Simulation summary

Compound  Method  Remark  Net magnetic moment [μB/atom]
hexagonal VSi$_2$  r2SCAN meta-GGA  the magnetic order is undecided  0.06